Calculated properties

r2SCAN+rVV10 run on SiH2Cl2 adsorbed on bare monoclinic ZrO2(-111), coverage 0.75 per nm², intact (remark: at best metastable, as a reacted form is lower in r2SCAN+rVV10) finished: deformation energy of the surface = 1.28 eV, E(adsorbate in adsorbed geometry) − E(relaxed free adsorbate) = 2.89 eV, interaction energy (E_int) of the distorted fragments, adsorbate and surface = -5.70 eV, nonlocal dispersion contribution to the adsorption energy = -0.40 eV, ΔZPE of adsorption = 0.04 eV, highest harmonic ν̃ of the adsorbate = 2240 1/cm
r2SCAN+rVV10 run on GeH4 on fully dehydroxylated α-quartz SiO2(0001), closed by siloxane bridges, molecularly adsorbed at 0.70 per nm² finished: deformation energy of the surface = 0.00 eV, E(adsorbate in adsorbed geometry) − E(relaxed free adsorbate) = 0.00 eV, interaction energy (E_int) of the distorted fragments, adsorbate and surface = -0.17 eV, nonlocal dispersion contribution to the adsorption energy = -0.12 eV, ΔZPE of adsorption = 0.03 eV, highest harmonic ν̃ of the adsorbate = 2181 1/cm
r2SCAN+rVV10 run on SiMe4 adsorbed on Si(111), with one CH3 on each top Si atom, molecularly adsorbed at 0.87 per nm² finished: deformation energy of the surface = 0.00 eV, E(adsorbate in adsorbed geometry) − E(relaxed free adsorbate) = 0.00 eV, interaction energy (E_int) of the distorted fragments, adsorbate and surface = -0.28 eV, nonlocal dispersion contribution to the adsorption energy = -0.22 eV
r2SCAN+rVV10 run on Cr(CO)6 on the bare tungsten (110) surface, molecularly adsorbed at 0.88 per nm² (remark: at best metastable, as a reacted form is lower in r2SCAN+rVV10) finished: deformation energy of the surface = 0.75 eV, E(adsorbate in adsorbed geometry) − E(relaxed free adsorbate) = 6.59 eV, interaction energy (E_int) of the distorted fragments, adsorbate and surface = -12.38 eV, nonlocal dispersion contribution to the adsorption energy = -1.05 eV
r2SCAN+rVV10 run on InCl3 on clean anatase TiO2(101), molecularly adsorbed at 0.86 per nm² finished: deformation energy of the surface = 0.68 eV, E(adsorbate in adsorbed geometry) − E(relaxed free adsorbate) = 0.44 eV, interaction energy (E_int) of the distorted fragments, adsorbate and surface = -3.38 eV, nonlocal dispersion contribution to the adsorption energy = -0.43 eV, ΔZPE of adsorption = 0.03 eV, highest harmonic ν̃ of the adsorbate = 377 1/cm
r2SCAN+rVV10 run on Zr(NEtMe)4 adsorbed on bare NiSi(010), in the setting Pnma, whose b is the shortest axis, molecularly adsorbed at 0.44 per nm² (remark: partly dissociated, with a bond stretched by over 18%; the thin slab distorts; the surface is metastable, as it has a lower form) finished: deformation energy of the surface = 0.29 eV, E(adsorbate in adsorbed geometry) − E(relaxed free adsorbate) = 3.60 eV, interaction energy (E_int) of the distorted fragments, adsorbate and surface = -7.48 eV, nonlocal dispersion contribution to the adsorption energy = -1.34 eV
r2SCAN+rVV10 run on RuO4 adsorbed on bare Ir(111), coverage 0.98 per nm², intact (remark: at best metastable, as a reacted form is lower in r2SCAN+rVV10) finished: deformation energy of the surface = 0.35 eV, E(adsorbate in adsorbed geometry) − E(relaxed free adsorbate) = 5.26 eV, interaction energy (E_int) of the distorted fragments, adsorbate and surface = -9.01 eV, nonlocal dispersion contribution to the adsorption energy = -0.57 eV, ΔZPE of adsorption = 0.01 eV, highest harmonic ν̃ of the adsorbate = 958 1/cm
r2SCAN+rVV10 run on AlMe2Cl adsorbed on AlN(10-10), with one NH2 on each top Al and one H on each top N, coverage 1.08 per nm², intact finished: deformation energy of the surface = 0.76 eV, E(adsorbate in adsorbed geometry) − E(relaxed free adsorbate) = 0.66 eV, interaction energy (E_int) of the distorted fragments, adsorbate and surface = -3.23 eV, nonlocal dispersion contribution to the adsorption energy = -0.38 eV
r2SCAN+rVV10 run on H2O2 on clean amorphous InGaZnO4, molecularly adsorbed at 0.86 per nm² (remark: one small patch, and a learned potential made the glass; at best metastable, as a reacted form is lower in r2SCAN+rVV10) finished: deformation energy of the surface = 0.44 eV, E(adsorbate in adsorbed geometry) − E(relaxed free adsorbate) = 0.08 eV, interaction energy (E_int) of the distorted fragments, adsorbate and surface = -1.97 eV, nonlocal dispersion contribution to the adsorption energy = -0.21 eV, ΔZPE of adsorption = 0.07 eV, highest harmonic ν̃ of the adsorbate = 3088 1/cm
r2SCAN+rVV10 run on EtCOOH adsorbed on bare CoSi2(111), ending in a Si-Co-Si trilayer, molecularly adsorbed at 0.91 per nm² (remark: at best metastable, as a reacted form is lower in r2SCAN+rVV10) finished: deformation energy of the surface = 0.06 eV, E(adsorbate in adsorbed geometry) − E(relaxed free adsorbate) = 0.31 eV, interaction energy (E_int) of the distorted fragments, adsorbate and surface = -1.47 eV, nonlocal dispersion contribution to the adsorption energy = -0.30 eV
r2SCAN+rVV10 run on NiCp2 adsorbed on a free monolayer of MoS2, molecularly adsorbed at 0.72 per nm² finished: deformation energy of the surface = 0.00 eV, E(adsorbate in adsorbed geometry) − E(relaxed free adsorbate) = 0.00 eV, interaction energy (E_int) of the distorted fragments, adsorbate and surface = -0.56 eV, nonlocal dispersion contribution to the adsorption energy = -0.37 eV
r2SCAN+rVV10 run on bis(N,N'-diisopropylacetamidinato)nickel adsorbed on hydroxylated α-Al2O3(0001), with 15.3 bridging OH per nm², molecularly adsorbed at 0.73 per nm² finished: deformation energy of the surface = 0.04 eV, E(adsorbate in adsorbed geometry) − E(relaxed free adsorbate) = 0.11 eV, interaction energy (E_int) of the distorted fragments, adsorbate and surface = -1.42 eV, nonlocal dispersion contribution to the adsorption energy = -0.90 eV
r2SCAN+rVV10 run on In(CH3)3 on bare Ti(0001), molecularly adsorbed at 0.84 per nm² (remark: partly dissociated, with a bond stretched by over 18%; may include a change of the slab's magnetic state; the slab's magnetism is unchecked; the slab's magnetism is probably much exaggerated; at best metastable, as a reacted form is lower in r2SCAN+rVV10) finished: deformation energy of the surface = 1.24 eV, E(adsorbate in adsorbed geometry) − E(relaxed free adsorbate) = 3.27 eV, interaction energy (E_int) of the distorted fragments, adsorbate and surface = -6.89 eV, nonlocal dispersion contribution to the adsorption energy = -0.47 eV
r2SCAN+rVV10 run on HfI4 precursor or reactant on an unpassivated α-MoO3(010) surface, molecularly adsorbed at 0.77 per nm² (remark: the gap nearly closes, so it's sensitive to the cell and method; at best metastable, as a reacted form is lower in r2SCAN+rVV10) finished: deformation energy of the surface = 0.20 eV, E(adsorbate in adsorbed geometry) − E(relaxed free adsorbate) = 0.57 eV, interaction energy (E_int) of the distorted fragments, adsorbate and surface = -1.39 eV, nonlocal dispersion contribution to the adsorption energy = -0.59 eV, ΔZPE of adsorption = 0.01 eV, highest harmonic ν̃ of the adsorbate = 208 1/cm
r2SCAN+rVV10 run on C2H2 precursor or reactant on a fluorinated monoclinic HfO2(-111) surface with 18.3 fluorine atoms per nm², molecularly adsorbed at 0.76 per nm² (remark: the surface is metastable, as it has a lower form) finished: deformation energy of the surface = 0.11 eV, E(adsorbate in adsorbed geometry) − E(relaxed free adsorbate) = 0.00 eV, interaction energy (E_int) of the distorted fragments, adsorbate and surface = -0.50 eV, nonlocal dispersion contribution to the adsorption energy = -0.19 eV, ΔZPE of adsorption = 0.04 eV, highest harmonic ν̃ of the adsorbate = 3474 1/cm
r2SCAN+rVV10 run on atomic H adsorbed on bare MgO(100), coverage 0.71 per nm² finished: deformation energy of the surface = 0.55 eV, interaction energy (E_int) of the distorted fragments, adsorbate and surface = -1.22 eV, nonlocal dispersion contribution to the adsorption energy = -0.08 eV, ΔZPE of adsorption = 0.26 eV, highest harmonic ν̃ of the adsorbate = 2914 1/cm